formula & space group & case & method & remark & result \\
\hline
cubic RbCaH3 (rubidium calcium hydride) & Pm-3m & - & PBEsol+D3(BJ) & - & calculated band gap 3.00 eV \\
Fe2Co2Al7 & C2/m & - & BEEF-vdW & doubtful & formation energy -0.37 eV per atom \\
Y2CuO4 & I4/mmm & - & DFT (LDA) & doubtful: it includes the strain energy of another functional's geometry & formation energy -3.05 eV per atom \\
orthorhombic Cu2SiTe3 & Imm2 & under 2 GPa & DFT (r2SCAN) & - & elastic Debye temperature 248.4 K \\
orthorhombic Al3Au5 & Cmmm & - & DFT (r2SCAN) & - & density of states within about 0.2 eV of the Fermi level 0.220 states/eV per atom \\
cubic AlPtTcTi & F-43m & - & DFT (r2SCAN) & - & lattice constant a 6.131 Å; density 10.60 g/cm³; mean distance to the nearest neighbour 2.655 Å \\
monoclinic Pt2ZrS2Se4 & Cm & - & DFT (LDA) & - & calculated band gap 0.16 eV \\
tetragonal B7N4P3 & I-4m2 & under uniaxial strain of +1% in the [100] direction & hybrid DFT (HSE06) & - & volume 8.1 Å³ per atom \\